Calculated properties

scandium indium zinc selenide ScInZnSe3 (P21/m, #11) / DFT (PBEsol) / formation energy per atom -0.95 eV atom⁻¹
Rh2NiAl4 (R-3m) / DFT (r2SCAN) / formation energy per atom -0.87 eV atom⁻¹
intermetallic Au2Ag3Cu2 (Cmmm, #65) / r2SCAN+SOC (remark: doubtful: it includes the strain energy of another functional's geometry) / formation energy per atom -0.02 eV atom⁻¹
MoReS4 (Cm) / HSE06+D3(BJ) (remark: doubtful: it includes the strain energy of another functional's geometry) / formation energy per atom -0.79 eV atom⁻¹
intermetallic HfPd5Cu2 (I4/mmm, #139) / hybrid DFT (HSE06) (remark: doubtful: it includes the strain energy of another functional's geometry) / formation energy per atom -0.64 eV atom⁻¹
Cs2KMoBrCl5 (I4mm, #107) / DFT (LDA) (remark: doubtful: it includes the strain energy of another functional's geometry) / formation energy per atom -1.67 eV atom⁻¹
LiAlSnSe4 (Imma) / SCAN (remark: doubtful: it includes the strain energy of another functional's geometry) / formation energy per atom -0.82 eV atom⁻¹
intermetallic U4ReOsAl6 (P-3m1, #164) / SevenNet-l3i5 (machine-learned potential) / formation energy per atom -0.25 eV atom⁻¹